| crystal | space group | method | result |
|---|---|---|---|
| Re2Ti2SrBa3O12 | P4/mmm, tetragonal | r²SCAN | highest magnetic moment on any atom 1.11 μB; Js 0.00 T; Fermi-level spin polarization magnitude 0.0 %; energy gain of the FM state over the most stable alternative spin configuration -349 meV per magnetic atom |
| SrMn6PdO12 | Immm | r²SCAN | highest magnetic moment on any atom 4.28 μB; Js 1.20 T; Fermi-level spin polarization magnitude 100 %; energy gain of the FM state over the most stable alternative spin configuration 9 meV per magnetic atom |
| Mn4La5Si4H6 | I4/mmm, tetragonal | r²SCAN | highest magnetic moment on any atom 3.63 μB; Js 0.00 T; Fermi-level spin polarization magnitude 0.0 %; energy gain of the FM state over the most stable alternative spin configuration -262 meV per magnetic atom |
| Al2Co4ScLu | P4/mmm, tetragonal | r²SCAN | highest magnetic moment on any atom 0.99 μB; Js 0.00 T; Fermi-level spin polarization magnitude 0.0 %; energy gain of the FM state over the most stable alternative spin configuration -22 meV per magnetic atom |
| CrLi2H4 | I4/mmm, tetragonal | r²SCAN | highest magnetic moment on any atom 2.58 μB; Js 0.68 T; energy gain of the FM state over the most stable alternative spin configuration 9 meV per magnetic atom |
| Ag3F8 | P21/c, monoclinic | r2SCANh | highest magnetic moment on any atom 0.60 μB; Js 0.00 T; energy gain of the FM state over the most stable alternative spin configuration 0.0 meV per magnetic atom |
| In2FeZr6 | P-62m, hexagonal | r²SCAN | highest magnetic moment on any atom 1.61 μB; Js 0.00 T; Fermi-level spin polarization magnitude 0.0 %; energy gain of the FM state over the most stable alternative spin configuration -11 meV per magnetic atom |
| V4MnN5 | Cm, monoclinic | r²SCAN | highest magnetic moment on any atom 3.05 μB; Js 0.00 T; Fermi-level spin polarization magnitude 0.0 %; energy gain of the FM state over the most stable alternative spin configuration -92 meV per magnetic atom |